Calculated properties

NaAg₃ZrSe₄ (space group P4̄3m, No. 215); HSE06; theoretical largest gap near E_F: 2.164 eV; theoretical energy of the lowest unoccupied state relative to the highest occupied state: 2.164 eV
Ni₃CuAl₂ (space group P4/mmm, No. 123), neutral nickel vacancy (V_Ni) (next to 4 Al, 4 Cu and 6 Ni), 24-atom supercell; HSE06 (remark: doubtful: the average over energy may be far from the value at the Fermi level itself, and can even change the other way); electronic density of states near the Fermi level (within about 0.4 eV): 0.310 states/eV per atom
HfZr₂Se₃Te₃ (space group Cm, No. 8); r2SCAN+SOC; electronic density of states near the Fermi level (within about 0.2 eV): 0.167 states/eV per atom
Ca₄Pt₃ (space group R3̄m, No. 166), (0001) surface plane, 7.9 Å slab; HSE06 (remark: doubtful: it includes the strain energy of another functional's geometry); specific surface energy: 0.51 J m-2
Ge3Si5 (space group I-42m), neutral Si vacancy (next to 3 Ge and 1 Si), 64-atom cell; DSH (remark: doubtful); total magnetization of the cell: 2 Bohr magnetons
H₄MnPO₅F (space group P1̄, No. 2); HLE17; largest atomic spin magnetic moment: 4.692 Bohr magnetons
UPO₄Cl (space group Cmcm, No. 63); HSE06 (remark: doubtful); theoretical energy band gap: 2.58 eV
Pd₂CuAl (space group I4/mmm, No. 139), (100) surface plane, 8.0 Å slab; r2SCAN+D3(BJ)-ATM; specific surface energy: 1.97 J m-2
TiWB₂ (space group Amm2, No. 38), (110) surface plane, 4.4 Å slab; PBEsol; E_vac − E_F: 4.53 eV
CoNiW2P4 (space group P-3m1), neutral Ni vacancy, 32-atom cell; r2SCAN; average outward displacement of the defect's nearest neighbors: -0.012 Å; largest displacement of a host atom: 0.042 Å
SrOs₂O₆ (space group P3̄1m, No. 162), (101̄1) surface plane, 13.6 Å slab; HSE06; theoretical energy band gap: 0.00 eV
LaPd₉In₂ (space group P4/mmm, No. 123), magnesium-for-indium substitution (Mg_In), 1 out of 4; PBEsol; electronic density of states near the Fermi level (within about 0.4 eV): 0.704 states/eV per atom